Crystal & Space group & System & measured & Method & Remark & Result \\
\hline
(11$\bar{2}$0) Li$_2$NbBiO$_6$ surface & R$\bar{3}$, rhombohedral & 5.3-Å-thick slab & - & PBE & - & ionization energy 6.75 eV \\
GeSiP$_2$ & Cm, monoclinic & nanosheet, thickness of 2 layers & - & PBE+D3(BJ) & - & electron affinity 4.09 eV \\
Ge7C & Cm & Al substituting for Ge (site 6 of 7), 7.14% Al & - & GFN1-xTB (tight binding) & doubtful: it relaxed to a cell whose proportions differ from the given one's by over 8% & density of states within about 0.4 eV of the Fermi level 0.263 states/eV per atom \\
Hf$_2$Mo$_2$C$_3$ & R3m, rhombohedral & neutral Mo-site vacancy (VMo) (6-fold site), 28-atom host supercell, chemical potentials taken from the elemental phases & - & PBEsol & - & formation energy 5.29 eV \\
(110) LiAlF$_4$ surface & P$\bar{4}$3m, cubic & 5.9-Å-thick slab & - & PBEsol & - & surface energy 0.28 J/m2 \\
Mo$_2$S$_3$Se & P2/m, monoclinic & nanosheet, 1-layer & - & r2SCAN & - & mean electron effective mass 0.52 m_e \\
rock-salt HfC & - & B-for-C substitution (BC), site fraction 1/16 & - & PBE & - & lattice constant a 4.657 Å; mean distance from the doped site to its 6 nearest neighbours 2.362 Å; change in volume per atom 0.641 % \\
thortveitite (Sc$_2$Si$_2$O$_7$) & C2/m, monoclinic & Mg-for-Sc substitution (MgSc), doped with 25% magnesium & - & PBEsol & - & net spin moment of the cell 0.999 μB; largest spin moment on one atom 0.151 μB \\
Ti$_8$CN$_3$ & Cmmm, orthorhombic & - & - & PBEsol & - & theoretical band gap 0.00 eV \\
(11$\bar{2}$0) CdZnS$_2$ surface & P3m1, trigonal & 6.0-Å-thick slab & - & LDA & - & electron affinity 4.32 eV \\
fluorite SrF2 & Fm-3m & (110) surface, 6.0 Å film & - & PBE & doubtful & theoretical smallest direct gap 5.810 eV \\
chalcopyrite CdGeAs$_2$ & - & - & C44 43.2 GPa (single crystal), Poisson's ratio 0.32, longitudinal speed of sound 3.78 km/s, Debye temperature 240.9 K (chalcopyrite, calorimetric, extrapolated to 0 K) & PBEsol & - & elastic constant C44 38.25 GPa; Poisson's ratio (Hill average) 0.296; longitudinal speed of sound in a polycrystal 4.218 km/s; transverse speed of sound in a polycrystal 2.271 km/s; elastic Debye temperature 258.2 K \\
Bi2O3 & P-421c & (001) surface, 5.5 Å film & bulk Bi2O3 (β, tetragonal, P-421c): band gap 2.58 eV & PBEsol & - & theoretical band gap 2.41 eV \\
(010) aragonite-type PbCO$_3$ surface & - & 10.3-Å-thick slab & - & PBEsol & - & electron affinity 3.40 eV \\
H$_2$CdO$_2$ & - & nanosheet & - & LDA & - & ionization energy 4.60 eV \\
Mg3Zn2CdO6 & Pm & - & - & r2SCAN & - & volume 12.5 Å³/atom \\
SnPbPBr & P2/m, monoclinic & - & - & r2SCAN & - & formation energy -0.40 eV/atom \\
ScAlN$_2$ & P4/mmm, tetragonal & - & - & PET-OMAD-S (machine-learned potential) & - & volume 9.9 Å³/atom \\
La$_3$Sn$_7$ & Cmmm, orthorhombic & - & - & PW91 & - & theoretical band gap 0.00 eV \\
MoC & - & slab model of the (11$\bar{2}$0) surface, around 7 angstroms thick, outermost carbon swapped out for phosphorus & - & PBE & - & theoretical band gap 0.00 eV \\
(110) CdTe surface & - & 11.4-Å-thick slab & bulk CdTe (sphalerite, F-43m): band gap 1.5 eV (at Γ) & PBE & - & theoretical smallest direct gap 1.347 eV \\
(010) YIn$_2$N$_3$ surface & Immm, orthorhombic & 9.7-Å-thick slab & - & r2SCAN & - & theoretical band gap 0.68 eV \\
(11$\bar{2}$0) NaLuS$_2$ surface & R$\bar{3}$m, rhombohedral & 5.7-Å-thick slab & - & LDA & - & electron affinity 3.14 eV \\
(110) fluorite-type Al$_2$Cu surface & Fm$\bar{3}$m, cubic & 10.2-Å-thick slab & - & PBEsol & doubtful: it includes the strain energy of another functional's geometry & surface energy 1.41 J/m2 \\